Calculated properties

Task: estimate the r2SCAN result for zinc at the coincidence-lattice interface between the (110) face of Mo and the (0001) face of Ti (one solute per 1.05 nm² of interface, lattice-matched at 15:14 surface cells with a 0.4° twist, mismatch strain of 1.4% and -0.6% taken up by Ti) (remark: not checked against measurements; an idealized interface, with no sites tried inside the Ti; the partner has distorted; may depend strongly on the coverage; the host has moments that may be an artifact).
Answer: solute energy on the Ti cleavage surface minus that on a substitutional site in bulk Mo (negative means segregation) -0.63 eV

Q: What does r2SCAN give for Sc at the Σ5 (210)[001] symmetric tilt grain boundary in bcc Mo (one solute atom per 0.89 nm²) (remark: not checked against measurements)?
A: The free-surface segregation energy, ΔE_seg^FS, relative to substitutional solute in bulk Mo, with the solute where cleavage leaves it (negative = segregation favored) is -1.19 eV.

Q: What does r2SCAN give for tin at the coincidence-lattice interface of molybdenum (110) with the nitrogen-terminated (111) face of TiN (area per solute 0.98 nm², supercell with 14:13 surface cells, rotation angle 0.8°, in-plane strains in TiN of 0.2% and -2.7%) (remark: not checked against measurements; an idealized interface, with no sites tried inside the TiN; the fracture surfaces are metastable)?
A: The free-surface segregation energy of a solute from a substitutional site in bulk Mo to the Mo fracture surface (negative if bound) is -2.85 eV.

Task: estimate the r2SCAN result for Mg at the coincidence interface of Mo(110) with N-terminated WC-type TaN(0001) (one solute atom per 1.05 nm², matched at 15:14 surface cells, rotated by 0.4°, TaN strained by 1.4% and -0.7%) (remark: not checked against measurements; an idealized interface, with no sites tried inside the TaN; the fracture surfaces are metastable).
Answer: surface segregation energy, substitutional solute in bulk Mo to the TaN fracture surface, negative if bound -3.24 eV